{"formula": "hexagonal La2O3", "case": "N–N complex (N_O–N_O), q = +1, S = 1/2, at the O site with 6 La neighbors (avg. 2.73 Å) and the O site with 4 La neighbors (avg. 2.39 Å), approximately Cs symmetry", "xc": "DD-PBE0 on HSE06 geometries", "remark": "this charge is never the stable one", "sum of La atomic spin populations [electrons]": 0.09, "sum of N atomic spin populations [electrons]": 0.85, "sum of O atomic spin populations [electrons]": 0.06}